DFT results

* PbSiGe2 (space group P3m1, No. 156), (11-20) slab, 10.6 Å film: PBE computed band gap 0.0 eV
* In2Sb2TeSe5, 2D sheet: HSE06 computed band gap 0.8 eV